Simulation summary

HSE run on B6 Sc1 V2(10-10) surface (P6/mmm, No. 191), 13.6 Å thin film finished: theoretical Eg = 0.00 eV
mBEEF run on Cd1 Ge1 K2 Se4 (I-42m, No. 121) finished: theoretical Eg = 2.41 eV
HSEsol run on TiCo (Cmcm) finished: theoretical Eg = 0.00 eV [experiment: TiCo (Pm-3m): band gap = 0 eV (a metal, no gap)]
GGA-PBEsol run on ordered Cd0.2Hg0.8S0.4Se0.6 (Cm, No. 8) finished: theoretical Eg = 0.00 eV
HSE run on HfGe2 (Cmcm), (100) surface, 7.6 Å film finished: theoretical Eg = 0.00 eV [experiment: bulk HfGe2 (Cmcm): band gap = 0 eV (a metal, no gap)]
HSE run on Nb3 Ni1 (Pm-3n, No. 223) finished: theoretical Eg = 0.00 eV
HSE run on Al6 Nb1 Ti1 (P4/mmm, No. 123) finished: theoretical Eg = 0.00 eV
HSE run on BaCF (C2/m), (010) surface, 10.8 Å film finished: theoretical Eg = 4.07 eV
HSE run on Al1 Nb2 Ru3(1 1 0) surface (P4/mmm, No. 123), 6.6 Å thin film finished: theoretical Eg = 0.00 eV
HSE run on CaAuP (P63/mmc), (11-20) surface, 6.3 Å film finished: theoretical Eg = 0.72 eV
HISS run on ordered Mg0.4Cd0.2Zn0.4Se(11-20) surface (R3m, No. 160), 6.2 Å thin film finished: theoretical Eg = 3.34 eV
r²SCAN run on Al1 Cu4 Ga1 Y1 (I-4m2, No. 119) finished: theoretical Eg = 0.00 eV
HSE run on Al4 In1 N2 P3(11-20) surface (R3m, No. 160), 5.5 Å thin film finished: theoretical Eg = 1.51 eV
GGA-PBEsol run on β-tungsten monoboride(1 0 0) surface, 9.5 Å thin film finished: theoretical Eg = 0.00 eV [experiment: bulk WB (β, orthorhombic Bf CrB-type, Cmcm): band gap = 0 eV (metallic, no gap)]
HISS run on Br3 Cl1 Pd1 Tl2(0 1 0) surface (Amm2, No. 38), 15.2 Å thin film finished: theoretical Eg = 2.72 eV
HSEsol run on InAlS2 (C2), (100) surface, 10.0 Å film finished: theoretical Eg = 1.91 eV
AM05 run on ordered SrSi0.5Ge0.5F (Cm, No. 8) finished: theoretical Eg = 0.67 eV
HISS run on ordered Ga0.25Al0.75As0.75Sb0.25 (P3m1, No. 156) finished: theoretical Eg = 1.17 eV
r2SCAN+D3(BJ) run on cadmium polonide(1 1 0) surface (F-43m, No. 216), 7.1 Å thin film finished: theoretical Eg = 1.22 eV
r²SCAN run on Mg1 Na1 O2 Rb1, (001) surface slab, around 9 Å in thickness, indices relative to the ordered structure's axes, outermost Rb exchanged for K finished: theoretical Eg = 2.30 eV
optB88-vdW run on PdRhSe3 (R-3) finished: theoretical Eg = 0.00 eV
GGA-PBEsol run on Al1 O6 Sc1 Y2(0 1 0) surface (P21/c, No. 14), 11.1 Å thin film finished: theoretical Eg = 3.63 eV
HSEsol run on Ga1 Pt2 Zr2(1 0 0) surface (C2/c, No. 15), 13.3 Å thin film finished: theoretical Eg = 0.00 eV
optB88-vdW run on Cs2SrSn2S4 (C2/m) finished: theoretical Eg = 0.94 eV
HSE run on Al1 Pd2(0 0 1) surface (Pnma, No. 62), 11.7 Å thin film finished: theoretical Eg = 0.00 eV
r²SCAN run on Ba1 La1 Pd2 Sb2(11-20) surface (P-3m1, No. 164), 6.8 Å thin film finished: theoretical Eg = 0.00 eV
optB88-vdW run on Ca2 Ge1 Pt2(1 0 0) surface (Fdd2, No. 43), 4.9 Å thin film finished: theoretical Eg = 0.00 eV
WC run on Ni1 V1(1 0 0) surface (P4/nmm, No. 129), 8.8 Å thin film finished: theoretical Eg = 0.00 eV
mBEEF run on ordered MoGe0.5Si1.5(1 1 0) surface (P4mm, No. 99), 4.6 Å thin film finished: theoretical Eg = 0.00 eV
GGA-PBEsol run on I3 In1 Sn1(1 1 0) surface (C2/m, No. 12), 12.9 Å thin film finished: theoretical Eg = 1.54 eV
HSE run on As2 Nb5 Si1(1 0 0) surface (I4/mcm, No. 140), 10.0 Å thin film finished: theoretical Eg = 0.00 eV
HSE run on Ga2 N1 Ta4(1 0 0) surface (Pbam, No. 55), 3.6 Å thin film finished: theoretical Eg = 0.00 eV